First-principles data

## In5P2As3 in Cm, neutral In-on-As antisite (site 3 of 3), 30-atom cell, from the pure elements
LDA results
remark: doubtful: it includes the strain energy of another functional's geometry
formation enthalpy: 1.93 eV

## ordered W0.5Mo0.5Se2 in Pmma, #51, two-dimensional (2D) nanosheet, N = 2 layers
r2SCAN+D3(BJ) results
conduction band minimum below the vacuum level: 3.91 eV

## CoCu, slab cut parallel to the (11-20) plane, thickness ≈ 7 Å, Ni substituted for the outermost Co
PBEsol results
D(E) averaged from about 0.2 eV below to about 0.2 eV above EF: 1.024 states/eV per atom
DOS spin polarization near EF: -70.12 %
largest atomic spin magnetic moment: 1.673 μ_B

## ordered MoSe1.5Te0.5 in P-3m1, #164, V_{Te}^{0}, 36-atom simulation cell, with respect to the elemental phases
PBE results
remark: doubtful: it includes the strain energy of another functional's geometry
formation enthalpy: 1.33 eV